Calculated properties

formula	space group	system	theory	lowest optical-branch frequency at the BZ center (negative for an imaginary mode) [cm⁻¹]
Mo2CrMn3	R-3m	+1% biaxial strain in the (0001) plane, other dimensions held	DFT-PBEsol	133.0